DFT (LDA) run on Al3CuHf2 [R-3m], Pb at the Al position, 1/12 substitution finished: average DOS within approximately ±0.4 eV of the Fermi level = 0.643 states/eV per atom
WC run on Zr2AlN [P63/mmc], B substituting for N, 1 in 8 finished: average DOS within approximately ±0.4 eV of the Fermi level = 0.377 states/eV per atom
TPSS run on WZrS3Se [P3m1] finished: average DOS within approximately ±0.4 eV of the Fermi level = 0.253 states/eV per atom
revPBE run on nisbite (NiSb2), Bi at the Sb position, 1/16 substitution finished: average DOS within approximately ±0.4 eV of the Fermi level = 0.456 states/eV per atom
DFT-PBE run on ordered Si1.5Ge0.5C [P21], neutral Ge vacancy, 24-atom simulation cell finished: average DOS within approximately ±0.4 eV of the Fermi level = 0.155 states/eV per atom
DFT-PBE run on Ga6N3AsP2 [P31m] finished: average DOS within approximately ±0.4 eV of the Fermi level = 0.097 states/eV per atom
rVV10 run on MoW5NbTa [R3m], neutral W vacancy (next to 1 Mo, 1 Nb, 3 Ta and 9 W), 32-atom simulation cell finished: average DOS within approximately ±0.4 eV of the Fermi level = 0.561 states/eV per atom
DFT-PBEsol run on NbTa2N3 [P-62c] finished: average DOS within approximately ±0.4 eV of the Fermi level = 0.113 states/eV per atom, G_VRH = 190.5 GPa, E_VRH = 476.8 GPa, elastic constant C11 = 545.5 GPa, elastic constant C12 = 221.5 GPa, elastic constant C13 = 164.4 GPa